First-principles data

Formula & Case & Theory & Remark & Hirshfeld charge on the Ga atom [e] & Hirshfeld spin population on the Ga atom \\
\hline
gaseous Ga(OH)(Me-amd)2⁻ & doublet, rearranged, anion of: bis(N,N'-dimethylacetamidinato)(hydroxo)gallium & ωB97X-D3(BJ) & the ion is at best metastable & 0.29 & 0.67 \\